DFT results

At the GGA-PBEsol level, MgHg2Zn5Te8 (P3m1) shows a bulk modulus B_0 of 45 GPa. At the GGA-PBEsol level, rhombohedral ScIn₂YN₄ (R3m) shows a bulk modulus B_0 of 183 GPa. At the HSE06 hybrid DFT level, BaZn2Al2 (P4/mmm) shows a bulk modulus B_0 of 51 GPa. According to DFT-LDA, cubic BaSrAuSb (F4̄3m) has a bulk modulus B_0 of 45 GPa.